First-principles data

PET-OMAD-S (machine-learned potential) gives In2Ga5P6Sb in R3m (+0.75% equibiaxial strain in (0001)) an energy relative to the unstrained structure of 1.079 meV/atom and an average in-plane normal stress (+ tensile, − compressive) of 1.031 GPa. r2SCAN+D3(BJ) predicts that InSeBr in P63mc has a volume per atom of 28.4 A^3/atom. r²SCAN predicts that Ca3ZnO4 in Amm2 has a median of the energy distribution of optical transitions of 8.266 eV. PET-MAD-S 1.6 (machine-learned potential) predicts that Al3Ga3P2As4 in P3m1 has a bulk modulus K of 71 GPa. r²SCAN gives Ca2GeSe4 in Cmmm a crystal density of 3.992 g/cm3, an average nearest-neighbor distance of 2.707 Å, a lattice parameter a of 8.540 Å, a b of 11.69 Å, a c lattice constant of 3.906 Å and a Ge-site bond length averaged over the 6 nearest neighbours of 2.634 Å. GGA-PBEsol gives Pb3CdSnTe5 in R3m (R3m order with 7% unlike pairs) a volume per atom of 31.6 A^3/atom. r²SCAN gives Ga5P3As2 in C2 (-3% biaxial strain in the (010) plane, other dimensions held) a hole effective mass m_h* harmonically averaged over directions of 0.209 m_0, an energy relative to the unstrained structure of 24.07 meV/atom and an average in-plane normal stress (+ tensile, − compressive) of -6.394 GPa. MACE-MPA-0 (machine-learned potential) gives Ni3Te4 in R-3m a bulk modulus K of 56 GPa. r2SCAN+D3(BJ) gives SnS2O6 in P-3m1 a volume per atom of 14.3 A^3/atom. HSE gives Ti7Co in Pm-3 a calculated band-gap energy of 0.00 eV. TPSSh predicts that Nb2Rh2InSb in I-42d has a calculated band-gap energy of 0.80 eV. vdW-DF2 predicts that MnAg6Pt2 in Immm (moments aligned ferromagnetically) has a calculated band-gap energy of 0.00 eV. SevenNet-l3i5 (machine-learned potential) gives Y3FeIn5 in P-62m (remark: not the ground state) a formation energy from the elements of -0.37 eV per atom. r²SCAN predicts that TaCdCu in P4/nmm has a density of states within about 0.2 eV of the Fermi energy of 0.542 states/eV per atom. mTASK predicts that CoAg2Cu2 in I4/mmm (+2% equibiaxial strain in (001)) has a density of states within about 0.2 eV of the Fermi energy of 0.372 states/eV per atom, a spin polarization near the Fermi level of -34.10 % and a largest local magnetic moment (spin contribution) of 2.007 μB. LDA predicts that HfSTe in Aem2 has a density of states within about 0.2 eV of the Fermi energy of 0.232 states/eV per atom.